Simulation summary

When a (100) slab of BaSrGe3 (Cmcm) (film thickness 9.7 Å) is calculated with r2SCAN, the calculated energy band gap is 0.00 eV.
We ran r2SCAN on a neutral silicon vacancy (VSi) (next to 6 Ni and 3 Pt) in Pt3Ni5GeSi3 (Pm) (pure-element reservoirs, 24-atom supercell) and found that its formation enthalpy is 2.30 eV.
We ran LDA on a sheet of WMoS4 and found that its conduction band minimum below the vacuum level is 4.31 eV.
We ran HSE06 on a (010) slab of lead hafnate (P21/m) (film thickness 6.9 Å) and found that its IP is 6.18 eV.
When titanium on the indium site (TiIn) in AuIn2 (Fm-3m) (6.25% Ti substitution) is calculated with HISS, the near-Fermi-level density of states (DOS, window half-width ≈ 0.4 eV) is 0.315 states/eV per atom.
We ran PBEsol+DMFT on vanadium on the manganese site in manganese ditelluride (P-3m1) (site fraction 1/9) and found that its max. long-lived d moment (PM state) is 3.316 Bohr magnetons and its instantaneous d-shell moment (maximum over sites) is 3.514 Bohr magnetons.
We ran HISS on boron oxide-II and found that its calculated energy band gap is 11.77 eV. When B2O3 (α, hexagonal, P3121) is measured, the band gap is 9.0 eV.
When lithium on the germanium site (LiGe) in Fe13Ge3 (Pm-3m) (site fraction 1/6) is calculated with r2SCAN, the near-Fermi-level density of states (DOS, window half-width ≈ 0.4 eV) is 0.625 states/eV per atom, the spin polarisation in the vicinity of the Fermi level is -41.24 %, the total magnetization of the cell is 63.42 Bohr magnetons and the maximum site-projected spin moment is 2.712 Bohr magnetons.
We ran HSE06 on Ca4PBr5 (C2/m) and found that its calculated widest band gap in the vicinity of the Fermi level is 2.997 eV and its calculated electronic gap between occupied and empty levels is 2.997 eV.
We ran BEEF-vdW on the (110) surface of Au3Cu2 (I4/mmm) (4.0 Å film) and found that its calculated energy band gap is 0.00 eV.
When CuZnBi (F-43m) is calculated with MGGAC, the near-Fermi-level density of states (DOS, window half-width ≈ 0.4 eV) is 0.306 states/eV per atom.
When a neutral strontium vacancy (VSr) (next to 3 Ca, 12 Rh and 1 Sr) in ordered Sr0.75Ca0.25Rh2 (Cm) (36 atoms per supercell) is calculated with HSE06 (remark: doubtful: the average over energy may be far from the value at the Fermi level itself, and can even change the other way), the near-Fermi-level density of states (DOS, window half-width ≈ 0.4 eV) is 0.564 states/eV per atom.